Computed values

Task: estimate the SevenNet-l3i5 (machine-learned potential) result for Ti6ReMoNi4 (I4/mmm) (remark: doubtful: the cell and its end members may not have kept one structure).
Answer: enthalpy of mixing ΔH_mix from the P4/mmm end members Ti₃MoNi₂ and Ti₃ReNi₂ -0.859 meV per atom

Q: What does DFT (PBEsol) give for LaRuAsO (P4/nmm, no. 129)?
A: The intrinsic resistivity at 300 K is 28 micro-ohm cm.

Task: estimate the DFT (r2SCAN) result for Al6Si5 (R-3c).
Answer: calculated lowest direct band-gap energy E_dir 1.031 eV

Task: estimate the hybrid DFT (HSE06) result for MgRhZn (I4mm).
Answer: calculated E_gap 0.0 eV

Q: What does WC give for Cd₄SrO₅ (I4/m, no. 87) (remark: without LO-TO splitting)?
A: The ω_max(Γ) is 439 cm^-1.

Task: estimate the DFT (r2SCAN) result for InGaAl₂Sb₂As₂ (Cm, no. 8) (+3.6% axial strain in the [010] direction).
Answer: volume per atom 28 A^3/atom

Q: What does DFT (r2SCAN) give for BaYF₅ (P4/mmm, no. 123) (-1.5% equibiaxial strain in (001))?
A: The cell parameter a is 3.801 angstrom, the c-axis length is 6.716 angstrom, the mass density is 5.498 g/cc, the ⟨d_NN⟩ is 2.394 angstrom, the d_min(F–first shell) is 2.276 angstrom and the longest F–neighbour distance in the first coordination sphere is 2.837 angstrom.

Q: What does hybrid DFT (HSE06) give for LiZrSe₂ (P3̄m1, no. 164) (-1.5% axial strain in the [0001] direction) (remark: without LO-TO splitting)?
A: The ω_max(Γ) is 341 cm^-1.